{"formula": "Mg4ZrGeO8", "sg": "C2/m", "xc": "DFT-PBE", "formation energy [eV atom⁻¹]": -2.49}
{"formula": "MnCd3O4", "sg": "Pm-3m", "xc": "DFT-PBEsol", "remark": "not the ground state", "total density of states (TDOS) at E_F [states/eV per atom]": 0.114, "near-E_F spin polarization [%]": 85.26, "largest on-site spin moment [μB]": 4.939}